Computed values

DFT (r2SCAN) run on CSi (space group P6₃mc), Si-site Nb at an a-type TED, 4H polytype, b = 1/3⟨11-20⟩, line direction [0001], slip plane (1-100), lowest-energy core found, defect spacing 10.1 Å along the line (remark: this method missed its lab check in Si; may not be converged with the cell's size; a better reconstructed core would probably bind less) finished: segregation energy from the bulk (charge state +1) to the dislocation core (charge state 0), Fermi level at mid-gap, sign chosen so that positive means attraction = 3.78 eV, defect–dislocation binding energy for q = +1, positive for attraction = 3.30 eV, defect–dislocation binding energy for q = 0, positive for attraction = 4.25 eV, defect–dislocation binding energy for q = -1, positive for attraction = 5.30 eV